We ran rev-vdW-DF2 on AlInGa6Te4Se4 (P1) and found that its formation energy is -0.41 eV/atom.

When Pd on the Ir site (site 3 of 3) in Ga3Ir4La2Sc (C222, no. 21) (1 in 12) is calculated with r²SCAN, the density of states within about 0.4 eV of the Fermi level is 0.531 states/eV per atom.